| Formula | Space group | Case | Method | Density of states within about 0.2 eV of the Fermi level [states/eV per atom] |
|---|---|---|---|---|
| Ra2SrPtO6 | Fm-3m | (110) surface, 9.1 Å film | DFT-HSE06 | 0.284 |
| Zr2FeSi2 | #127 | - | DFT-r2SCAN | 0.631 |